DFT (r2SCAN) predicts that the Mn2GaGe (213) surface (space group No. 139) has a surface energy of 1.0 J m⁻². DFT (r2SCAN) predicts that Ba3YN3 (space group No. 11) has a heat of formation of -0.9 eV atom⁻¹. DFT-PBEsol predicts that Lu2Fe3Ru (space group No. 194) has a heat of formation of -0.2 eV atom⁻¹. DFT (r2SCAN) predicts that KBaAuTe (space group No. 129) has a total magnetic moment per atom of 0.0 μ_B/atom. DFT (r2SCAN) predicts that AlRhZrO5 (space group No. 14) has a crystal density of 6.08 g/cm^3, a formation energy with respect to competing phases of 52 meV atom⁻¹ and a cohesive energy of 6.29 eV atom⁻¹. DFT (r2SCAN) gives FeRhAl2 (space group No. 123) a total magnetic moment per atom of 0.0 μ_B/atom. r²SCAN+rVV10 gives CaMg4Te5 (space group No. 12) a crystal density of 4.74 g/cm^3, a formation energy with respect to competing phases of 41 meV atom⁻¹ and a cohesive energy of 3.37 eV atom⁻¹. r²SCAN+rVV10 predicts that Cr2MnAs2 (space group No. 12) has a crystal density of 6.38 g/cm^3, a cohesive energy of 3.72 eV atom⁻¹ and a density of states at the Fermi level of 0.507 per eV per atom.